Simulation summary

Task: estimate the PBEsol result for wurtzite AlN alloyed with B at 16.7% of the cation sites ((0001) layer under equibiaxial strain of -2%, one Al40B8N48 special quasi-random cell, domain-wall-free polarity inversion through the h-BN-like layered structure).
Answer: half of the polarisation reversal 2P_s along the c-axis 152.0 μC cm⁻²

Task: estimate the ωB97M-V//ωB97X-D3(BJ) result for the gas-phase reaction HfCpCl3 + SiF(OH)(OSiH3)2 → Hf(OSiF(OSiH3)2)CpCl2 + HCl (second reactant: a molecular model of a silanol beside a fluoride; surface modeled: silica) (remark: not checked against measurements; the saddle lies below the separated products).
Answer: ΔH‡ (298 K, singlet path, vs. separated reactants) -10.7 kJ mol⁻¹

Q: What does r²SCAN+rVV10//rev-vdW-DF2 give for the reaction CH3N(CH3)CH2C(CH2)O* → CH3N(CH3)CHC(CH2)O* + H* on Cu(111) (remark: not checked against measurements)?
A: The surface reaction energy ΔE, each adsorbate in its own cell is 0.46 eV.

Q: What does r²SCAN-D4/SMD//B3LYP-D4 with no outer waters give for the aqueous ligand substitution [MoO2(OH)2(H2O)] + C6H6O3 → [MoO2(C6H5O3)(OH)(H2O)] + H2O (ligand, in any protonation state: maltolate) (remark: not checked against measurements, and ωB97M-V/SMD's mean absolute error on binding constants is 8.1 log units)?
A: The log10 equilibrium constant (25 °C) is 6.7.

Task: estimate the r2SCAN result for an O atom (bonded to 1 In and 3 Zn; 3.14 Å from the defect) at interstitial H (charge +1; as a hydroxyl; nearest metals Zn at 2.1 Å, Zn at 2.4 Å, In at 2.6 Å, In at 2.7 Å and Zn at 2.7 Å) in amorphous InZnO_x (In/Zn = 1/3) (remark: such values missed their lab check; a learned potential made the glass; includes a lasting rearrangement of the glass).
Answer: NQCC C_Q for ¹⁷O -1.01 MHz and electric field gradient asymmetry parameter 0.81

Task: estimate the LAK on r²SCAN geometries result for an O atom (bonded to 1 In, 1 Ga and 2 Zn; 2.91 Å from the defect) at an O vacancy holding one H (charge +1; as H on metal; the missing O was bonded to 1 In, 1 Ga and 2 Zn; nearest metals Zn at 1.8 Å, In at 2.2 Å, Zn at 2.3 Å, Zn at 3.0 Å and Ga at 3.1 Å) in melt-quenched amorphous InGaZnO4 (quench rate 3 K/ps) (remark: such values missed their lab check; a learned potential made the glass).
Answer: NQCC C_Q for ¹⁷O -1.22 MHz

Task: estimate the harmonic transition-state theory on r²SCAN+rVV10//rev-vdW-DF2 result for cyclo[CH(CH3)CH2CH2CH2CH2]* → cyclo[C(CH3)CH2CH2CH2CH2]* + H* on Rh(111) (remark: the same calculation in rev-vdW-DF2 missed its lab check on barriers; the slab's lower magnetic state isn't used).
Answer: log10 of the forward rate constant in s⁻¹ at 200 °C 5.9, log10 of the forward rate constant in s⁻¹ at 300 °C 7.0, log10 of the forward rate constant in s⁻¹ at 400 °C 7.8, lg(k_rev/s⁻¹) at 300 °C, site-normalised, unit coverages 6.2 and log10 of the probability of reaction per surface impingement from the gas at 300 °C -1.0

Q: What does rev-vdW-DF2 give for NH2* dissociation to NH* + H* at the (10-11) surface of ruthenium (remark: this method missed its lab check)?
A: The activation energy (E_a) relative to the adsorbed reactant state is 0.71 eV.